At the r2SCAN+rVV10 level, wurtzite MgTe shows an electron effective mass of 0.20 m0.

At the DFT-r2SCAN level, IrPdPt₂ [P4/mmm] shows a DOS(EF) (with SOC) of 1.63 per eV per atom.

At the r2SCAN+U level, CrO₈RuSr₄ [Cmmm] shows a site-resolved magnetic moment (Cr) of 2.23 μB and a site-resolved magnetic moment (Ru) of -1.42 μB.

According to DFT-r2SCAN, Ga₂LaRh₂Sc [P3̄m1] has a Rh 4d PDOS per atom integrated over occupied states of 8.4, a centre of gravity of the occupied Rh 4d states with respect to the Fermi energy of -2.66 eV, a Ga 4s PDOS per atom integrated over occupied states of 1.2, a centre of gravity of the occupied Ga 4s states with respect to the Fermi energy of -6.62 eV, a Ga 4p PDOS per atom integrated over occupied states of 2.2 and a centre of gravity of the occupied Ga 4p states with respect to the Fermi energy of -2.53 eV.

According to DFT-r2SCAN, Ir₄MnP₃Y₂ [P4̄m2] has a plasma frequency ωp of 2.09 eV, an rms band velocity at the Fermi level of 2.75 ×10⁵ m/s, a ρ0λ product of 35.1 ×10⁻¹⁶ Ω m², a minimum unscreened plasma frequency of 1.65 eV, a maximum plasma energy ħω_p of 2.28 eV and a resistivity–mean free path product along the best axis of 31.4 ×10⁻¹⁶ Ω m².

According to DFT-r2SCAN, AuNNi₃ [Cmmm] has an average volume per atom of 11.1 Å³/atom.

At the r2SCAN+rVV10 level, Fr₃P₂ [C2/c] shows a ΔHf of -0.44 eV per atom.

At the r2SCAN+rVV10 level, In₂KTe₄Tl [I422] shows a closest In–Te contact distance of 2.83 angstrom, a closest K–Te contact distance of 3.62 angstrom and a closest Tl–Te contact distance of 3.62 angstrom.